Q: What does DFT (PBEsol) give for Nb1 O5 Ta1 [Pmn2_1]?
A: The unit-cell parameter a is 3.835 Å, the lattice parameter b is 3.900 Å, the cell length c is 12.95 Å, the ρ is 6.067 g/cm³ and the average nearest-neighbor distance is 1.885 Å.

Task: estimate the DFT (PBEsol) result for P2 Pb1 Ru1 [R3m].
Answer: unit-cell parameter a 3.851 Å, cell length c 20.54 Å, ρ 6.991 g/cm³, average nearest-neighbor distance 2.340 Å, minimum first-shell distance around P 2.224 Å and longest P–X distance (X = first-shell neighbor) 2.269 Å

Q: What does r2SCAN meta-GGA give for Al6 Cu2 Rh1 [C2/m] (external pressure of 5 GPa)?
A: The unit-cell parameter a is 8.001 Å, the lattice parameter b is 5.813 Å, the cell length c is 6.464 Å, the ρ is 4.645 g/cm³, the average nearest-neighbor distance is 2.455 Å and the minimum first-shell distance around Rh is 2.473 Å.

Task: estimate the DFT (PBE) result for Mn4Hf2Si3Ge [Pma2].
Answer: unit-cell parameter a 5.089 Å, lattice parameter b 7.157 Å and cell length c 7.567 Å

Q: What does DFT (PBEsol) give for Ba3 O12 Sn4 Sr1 [Pmm2] (+1.2% axial strain in the [100] direction)?
A: The unit-cell parameter a is 5.873 Å, the lattice parameter b is 8.167 Å, the cell length c is 5.811 Å, the ρ is 6.950 g/cm³, the average nearest-neighbor distance is 2.186 Å and the minimum first-shell distance around Sr is 2.600 Å.

Q: What does r2SCAN meta-GGA give for Sn2Ge3S2Te3 [Cm]?
A: The unit-cell parameter a is 7.741 Å, the lattice parameter b is 4.161 Å, the cell length c is 16.97 Å, the ρ is 5.510 g/cm³, the average nearest-neighbor distance is 2.709 Å and the conventional unit cell angle β is 95.77 °.

Task: estimate the rev-vdW-DF2 result for GeSb2SeTe3 [R3m].
Answer: unit-cell parameter a 4.231 Å, cell length c 39.11 Å, ρ 6.390 g/cm³, average nearest-neighbor distance 2.950 Å, minimum first-shell distance around Se 2.861 Å and longest Se–X distance (X = first-shell neighbor) 2.861 Å

Task: estimate the DFT (PBE) result for Ag1 Au1 Ni1 Pb1 [R-3m] (external pressure of 5 GPa).
Answer: unit-cell parameter a 4.634 Å, cell length c 22.59 Å, ρ 13.53 g/cm³, average nearest-neighbor distance 2.749 Å and mean Ni-site bond distance (CN = 8) 2.785 Å

Q: What does DFT (PBE) give for RbKCl2 [P4/mmm] (-2.4% uniaxial strain along [001])?
A: The unit-cell parameter a is 3.928 Å, the cell length c is 15.32 Å, the ρ is 2.747 g/cm³, the average nearest-neighbor distance is 3.363 Å, the minimum first-shell distance around K is 3.339 Å and the longest K–X distance (X = first-shell neighbor) is 3.347 Å.
Measurements on unstrained K0.5Rb0.5Cl (alloy, rock salt, Fm-3m) find a density of 2.434 g/cm³ (300 K, X-ray density).

Q: What does DFT (PBEsol) give for MnTe [P63/mmc]?
A: The unit-cell parameter a is 3.988 Å, the ρ is 7.053 g/cm³, the average nearest-neighbor distance is 2.781 Å, the minimum first-shell distance around Te is 2.781 Å and the longest Te–X distance (X = first-shell neighbor) is 2.781 Å.
In the lab, it shows a = 4.13, c = 6.672 Å (α, NiAs type, 175 K) and a density of 6.062 g/cm³ (α, NiAs type, 298 K, X-ray unit cell volume).

Task: estimate the rev-vdW-DF2 result for Mo1 O6 Te1 [Pmn2_1].
Answer: unit-cell parameter a 3.779 Å, lattice parameter b 13.53 Å, cell length c 3.808 Å, ρ 5.451 g/cm³, average nearest-neighbor distance 1.843 Å and minimum first-shell distance around O 1.686 Å

Task: estimate the DFT (PBE) result for ZrCr6GaSn5 [P-6m2].
Answer: unit-cell parameter a 5.289 Å and cell length c 8.968 Å